Calculated properties

r2SCAN+rVV10//rev-vdW-DF2 run on *CH3C(C)C → *CH2C(C)C + *H over Ru(10-15) (remark: the same calculation in rev-vdW-DF2 missed its lab check) finished: intrinsic activation energy of the surface step, from the adsorbed reactant = 0.52 eV
optB88-vdW//rev-vdW-DF2 run on *CH2NH2 → *CH2NH + *H over Mo(110) (remark: the same calculation in rev-vdW-DF2 missed its lab check) finished: intrinsic activation energy of the surface step, from the adsorbed reactant = 0.94 eV
rev-vdW-DF2 run on breakdown of CCHCH2CCCHCHC already adsorbed on rhodium (211) into CCH2CHC* and CCHCHC* (remark: this method missed its lab check) finished: intrinsic activation energy of the surface step, from the adsorbed reactant = 1.60 eV
rev-vdW-DF2 run on elementary step SiHI2* + * → SiHI* + I* on CoSi2(111) with Si termination (remark: this method missed its lab check) finished: intrinsic activation energy of the surface step, from the adsorbed reactant = 0.01 eV
rev-vdW-DF2 run on *CH3C(O)2N → *CH3C(O)O + *N over Cu(111) (remark: this method missed its lab check) finished: intrinsic activation energy of the surface step, from the adsorbed reactant = 0.28 eV
RPBE//rev-vdW-DF2 run on SiClI3_ad → SiI3_ad + Cl_ad on RhSi(011) (MnP-type, Si-terminated, axes b < a < c) (remark: the path may rise further; only an estimate, as no saddle converged; a reactant or product has no intact minimum; the reactant is unbound in this method, so this means little) finished: intrinsic activation energy of the surface step, from the adsorbed reactant = 0.03 eV
RPBE//rev-vdW-DF2 run on Mo(NH3)F3* → MoF3* + NH3* on the Mo/N-terminated β-Mo2N(001) surface finished: intrinsic activation energy of the surface step, from the adsorbed reactant = 1.03 eV
optB88-vdW//rev-vdW-DF2 run on elementary step CH3CH(CH3)CH3* + * → CH3CH(CH2)CH3* + H* on Al3Ta(110) with Al termination (remark: the same calculation in rev-vdW-DF2 missed its lab check) finished: intrinsic activation energy of the surface step, from the adsorbed reactant = 1.71 eV, TS energy vs. gas-phase reactant = 1.27 eV
RPBE//rev-vdW-DF2 run on SiO_ads → O_ads + Si_ads on θ-CuAl2(001), Al-terminated finished: intrinsic activation energy of the surface step, from the adsorbed reactant = 0.46 eV, TS energy vs. gas-phase reactant = -1.71 eV
RPBE//rev-vdW-DF2 run on C2H6* -> C2H5* + H* on δ-Ni2Si(100) with Ni termination, in the b < a < c setting finished: intrinsic activation energy of the surface step, from the adsorbed reactant = 0.94 eV, TS energy vs. gas-phase reactant = 1.02 eV
r2SCAN+rVV10//rev-vdW-DF2 run on the reaction C2H6* → 2 CH3* on Si-terminated tetragonal MoSi2(112) (remark: the same calculation in rev-vdW-DF2 missed its lab check) finished: intrinsic activation energy of the surface step, from the adsorbed reactant = 2.07 eV, TS energy vs. gas-phase reactant = 1.83 eV
r2SCAN+rVV10//rev-vdW-DF2 run on IrH(PF3)3* ⟶ Ir(PF3)3* + H* at the Si-terminated (011) facet of IrSi (lattice constants b < a < c) (remark: the same calculation in rev-vdW-DF2 missed its lab check; the top lies below the separated reactants or products) finished: intrinsic activation energy of the surface step, from the adsorbed reactant = -0.01 eV
RPBE//rev-vdW-DF2 run on surface decomposition of SiCl2I* to SiCl2* + I* on the Si termination of TiSi2(111) in the C54 phase finished: intrinsic activation energy of the surface step, from the adsorbed reactant = 0.04 eV
optB88-vdW//rev-vdW-DF2 run on TiH(NH2)Cl* → TiH(NH2)* + Cl* on N/Ti-terminated TiN(100) (remark: the same calculation in rev-vdW-DF2 missed its lab check) finished: intrinsic activation energy of the surface step, from the adsorbed reactant = 1.22 eV
optB88-vdW//rev-vdW-DF2 run on the reaction CH3CH(CH)NC(CH3)O* → CH3CH(C)NC(CH3)O* + H* on Co(0001) (remark: the same calculation in rev-vdW-DF2 missed its lab check) finished: intrinsic activation energy of the surface step, from the adsorbed reactant = 0.45 eV
r2SCAN+rVV10//rev-vdW-DF2 run on CH4* → CH3* + H* on Al/Co-terminated CoAl(110) (remark: the same calculation in rev-vdW-DF2 missed its lab check; the slab's lower magnetic state isn't used) finished: intrinsic activation energy of the surface step, from the adsorbed reactant = 0.51 eV, TS energy vs. gas-phase reactant = 0.39 eV
optB88-vdW//rev-vdW-DF2 run on *CH3NH2 → *CH3NH + *H over Ir(111) (remark: the same calculation in rev-vdW-DF2 missed its lab check) finished: intrinsic activation energy of the surface step, from the adsorbed reactant = 1.23 eV, TS energy vs. gas-phase reactant = -0.29 eV
optB88-vdW//rev-vdW-DF2 run on reaction AlH2(EtCp)* → AlH2* + (EtCp)* on Al/Ni-terminated NiAl(110) (remark: the same calculation in rev-vdW-DF2 missed its lab check; the saddle has no imaginary mode on a rigid slab; the barrier may be far too high, as the path may not begin at the reactant's lowest pose; DFT didn't follow the whole path; the saddle is mainly another motion than the bond's breaking) finished: intrinsic activation energy of the surface step, from the adsorbed reactant = 0.72 eV, TS energy vs. gas-phase reactant = -1.45 eV
r2SCAN+rVV10//rev-vdW-DF2 run on the reaction SiCl2F* → SiClF* + Cl* on Si-terminated tetragonal WSi2(112) (remark: the same calculation in rev-vdW-DF2 missed its lab check; the saddle has no imaginary mode on a rigid slab; the surface itself rearranges) finished: intrinsic activation energy of the surface step, from the adsorbed reactant = 0.13 eV
rev-vdW-DF2 run on elementary step star-C4(ads) → CCC(ads) + C(ads) on the Al termination of RuAl(100), star-C4: three bare carbon atoms around a fourth (remark: this method missed its lab check) finished: intrinsic activation energy of the surface step, from the adsorbed reactant = 0.37 eV
RPBE//rev-vdW-DF2 run on elementary step SiClI* + * → SiI* + Cl* on NiSi2(111) with Si termination finished: intrinsic activation energy of the surface step, from the adsorbed reactant = 0.20 eV
RPBE//rev-vdW-DF2 run on the reaction AlClI* → AlCl* + I* on Al/Rh-terminated RhAl(110) (remark: a pose with a barely broken bond is lower; DFT didn't follow the whole path) finished: intrinsic activation energy of the surface step, from the adsorbed reactant = 0.02 eV
RPBE//rev-vdW-DF2 run on dissociation of adsorbed cyclo[CCH2CH2CHCHCHCH2CH] into cyclo[CCCH2CH2CHCHCHCH2]* and H* on Al/Ir-terminated IrAl(110) finished: intrinsic activation energy of the surface step, from the adsorbed reactant = 0.04 eV
RPBE//rev-vdW-DF2 run on Nb(CH3O)2(a) → Nb(CH3O)(a) + CH3O(a) at the Si-terminated NbSi2(10-12) surface (remark: the saddle has no imaginary mode on a rigid slab) finished: intrinsic activation energy of the surface step, from the adsorbed reactant = 0.01 eV